[LAK on r2SCAN geometries] amorphous ternary oxide containing indium and gallium in a mole ratio of 2 to 1, In atom (with a share of the trapped electrons; neighbours O at 2.13, 2.17, 2.24 and 2.40 Å; nearest metal Ga at 2.99 Å; 4.08 Å from the defect) at interstitial H (charge -1; as a hydroxyl; nearest metals In at 2.4 Å, In at 2.5 Å, In at 2.5 Å, In at 2.9 Å and Ga at 3.2 Å) (remark: such values missed their lab check, which had only other elements; a learned potential made the glass; it may ionize in a larger cell; metals trap two of the electrons, and in HSE06 such forms are almost never as stable as charge +1; includes a lasting rearrangement of the glass): QCC C_Q for In-115 = -259 MHz, quadrupolar asymmetry parameter ηQ = 0.68
[r2SCAN meta-GGA] amorphous In-Ga-Zn-O (In:Ga:Zn = 3:1:1), In atom (bonded to 6 O at 2.09 to 2.58 Å), defect-free, quenched sample 8 (remark: such values missed their lab check, which had only other elements; a learned potential made the glass): QCC C_Q for In-115 = 162 MHz, quadrupolar asymmetry parameter ηQ = 0.12
[HSE06 on r2SCAN geometries] amorphous In-Ga-Zn-O (In:Ga:Zn = 2:3:1), In atom (bonded to 5 O; to 6 O without the defect; 3.06 Å from the defect) at interstitial H (charge -1; as a hydroxyl; nearest metals In at 2.6 Å, Ga at 2.8 Å, In at 2.9 Å, Ga at 3.0 Å and In at 3.1 Å) (remark: such values missed their lab check, which had only other elements; a learned potential made the glass; metals trap two of the electrons, and in HSE06 such forms are almost never as stable as charge +1; includes a lasting rearrangement of the glass): QCC C_Q for In-115 = 253 MHz
[LAK on r2SCAN geometries] amorphous ternary oxide containing indium and zinc in a mole ratio of 5 to 1, In atom (bonded to 4 O and 1 H; to 5 O without the defect; 2.10 Å from the defect) at an O vacancy holding one H (charge +1; as H on metal; the missing O was bonded to 4 In; nearest metals In at 2.1 Å, In at 2.2 Å, In at 2.2 Å, In at 2.4 Å and In at 3.8 Å) (remark: such values missed their lab check, which had only other elements; a learned potential made the glass; includes a lasting rearrangement of the glass): QCC C_Q for In-115 = 204 MHz
[HSE06 on r2SCAN geometries] amorphous In-Ga oxide (In:Ga = 1:2), In atom (bonded to 5 O and 1 H; to 5 O without the defect; 1.94 Å from the defect) at an O vacancy holding one H (charge -1; as H on metal; the missing O was bonded to 2 Ga; nearest metals Ga at 1.4 Å, Ga at 1.7 Å, Ga at 2.6 Å, In at 2.9 Å and In at 3.5 Å) (remark: such values missed their lab check, which had only other elements; a learned potential made the glass; metals trap two of the electrons, and in HSE06 such forms are almost never as stable as charge +1): QCC C_Q for In-115 = -218 MHz
[HSE06 on r2SCAN geometries] amorphous In-Ga-Zn-O (In:Ga:Zn = 3:2:1), In atom (bonded to 6 O; 2.76 Å from the defect) at an O vacancy (charge +2; the missing O was bonded to 1 In, 2 Ga and 1 Zn; nearest metals Zn at 2.4 Å, Ga at 2.5 Å, In at 2.8 Å, Ga at 2.9 Å and Ga at 3.5 Å) (remark: such values missed their lab check, which had only other elements; a learned potential made the glass): QCC C_Q for In-115 = 282 MHz
[HSE06 on r2SCAN geometries] amorphous form of In₂O₃, In atom (bonded to 5 O; 2.57 Å from the defect) at interstitial H (charge +1; as a hydroxyl; nearest metals In at 2.4 Å, In at 2.6 Å, In at 2.7 Å, In at 2.9 Å and In at 3.0 Å) (remark: such values missed their lab check, which had only other elements; a learned potential made the glass): QCC C_Q for In-115 = -257 MHz
[LAK on r2SCAN geometries] amorphous ternary oxide containing indium and zinc in a mole ratio of 2 to 1, In atom (bonded to 5 O; 3.57 Å from the defect) at interstitial H (charge -1; as a hydroxyl; nearest metals Zn at 2.4 Å, Zn at 2.5 Å, In at 2.7 Å, In at 2.8 Å and In at 3.0 Å) (remark: such values missed their lab check, which had only other elements; a learned potential made the glass; metals trap two of the electrons, and in HSE06 such forms are almost never as stable as charge +1; includes a lasting rearrangement of the glass): QCC C_Q for In-115 = 310 MHz
[LAK on r2SCAN geometries] amorphous ternary oxide containing indium and zinc in a mole ratio of 1 to 1, In atom (bonded to 5 O; to 6 O without the defect; 2.68 Å from the defect) at an O vacancy (charge +2; the missing O was bonded to 3 In and 1 Zn; nearest metals Zn at 1.8 Å, In at 2.5 Å, In at 2.7 Å, In at 2.7 Å and Zn at 3.0 Å) (remark: such values missed their lab check, which had only other elements; a learned potential made the glass; includes a lasting rearrangement of the glass): QCC C_Q for In-115 = -189 MHz
[HSE06 on r2SCAN geometries] amorphous ternary oxide containing indium and gallium in a mole ratio of 1 to 1, In atom (bonded to 4 O; 3.81 Å from the defect) at an O vacancy holding two H (charge 0; as two H on metals; the missing O was bonded to 2 In and 2 Ga; nearest metals Ga at 2.2 Å, Ga at 2.2 Å, In at 2.3 Å, In at 2.8 Å and In at 3.4 Å) (remark: such values missed their lab check, which had only other elements; a learned potential made the glass; the sign means little, as η is near 1): QCC C_Q for In-115 = 244 MHz
[HSE06 on r2SCAN geometries] amorphous In-Ga-Zn-O (In:Ga:Zn = 10:1:1), In atom (bonded to 6 O at 2.09 to 2.31 Å) (the lower in coupling of 2 such), defect-free, quenched sample 5 (remark: such values missed their lab check, which had only other elements; a learned potential made the glass): QCC C_Q for In-115 = -181 MHz
[LAK on r2SCAN geometries] amorphous ternary oxide containing indium and gallium in a mole ratio of 3 to 1, In atom (bonded to 5 O and 1 H; to 6 O without the defect; 2.09 Å from the defect) at interstitial H (charge -1; as H on metal; nearest metals In at 1.7 Å, In at 2.1 Å, In at 2.9 Å, Ga at 3.0 Å and In at 3.6 Å) (remark: such values missed their lab check, which had only other elements; a learned potential made the glass; usually not the lowest form at this charge; includes a lasting rearrangement of the glass): QCC C_Q for In-115 = 190 MHz
[HSE06 on r2SCAN geometries] amorphous In-Ga-Zn oxide (In:Ga:Zn = 4:1:1), In atom (bonded to 6 O at 2.10 to 2.28 Å), defect-free, quenched sample 7 (remark: such values missed their lab check, which had only other elements; a learned potential made the glass): QCC C_Q for In-115 = -259 MHz
[HSE06 on r2SCAN geometries] amorphous In-Ga-Zn-O (In:Ga:Zn = 5:1:3), In atom (bonded to 5 O and 1 H; to 6 O without the defect; 1.89 Å from the defect) at interstitial H (charge -1; as H on metal; nearest metals Zn at 1.7 Å, In at 1.9 Å, Zn at 2.6 Å, In at 3.2 Å and In at 3.3 Å) (remark: such values missed their lab check, which had only other elements; a learned potential made the glass; usually not the lowest form at this charge; includes a lasting rearrangement of the glass): QCC C_Q for In-115 = 188 MHz
[LAK on r2SCAN geometries] amorphous In-Ga-Zn-O (In:Ga:Zn = 5:1:6), In atom (bonded to 6 O; 3.63 Å from the defect) at an O vacancy (charge +2; the missing O was bonded to 1 In and 2 Zn; nearest metals In at 2.2 Å, Zn at 2.7 Å, Zn at 2.8 Å, Zn at 2.8 Å and Zn at 3.0 Å) (remark: such values missed their lab check, which had only other elements; a learned potential made the glass; includes a lasting rearrangement of the glass): QCC C_Q for In-115 = 125 MHz
[HSE06 on r2SCAN geometries] amorphous ternary oxide containing indium and gallium in a mole ratio of 1 to 5, In atom (bonded to 6 O; 3.46 Å from the defect) at interstitial H (charge -1; as H on metal; nearest metals Ga at 1.5 Å, Ga at 2.2 Å, Ga at 2.6 Å, Ga at 3.2 Å and Ga at 3.3 Å) (remark: such values missed their lab check, which had only other elements; a learned potential made the glass; usually not the lowest form at this charge): QCC C_Q for In-115 = 251 MHz
[LAK on r2SCAN geometries] amorphous In-Ga-Zn-O (In:Ga:Zn = 2:1:1), In atom (bonded to 5 O; 3.36 Å from the defect) at interstitial H (charge -1; as a hydroxyl; nearest metals Zn at 2.4 Å, Zn at 2.4 Å, Ga at 2.8 Å, In at 2.9 Å and Ga at 3.0 Å) (remark: such values missed their lab check, which had only other elements; a learned potential made the glass; it may ionize in a larger cell; metals trap two of the electrons, and in HSE06 such forms are almost never as stable as charge +1): QCC C_Q for In-115 = 148 MHz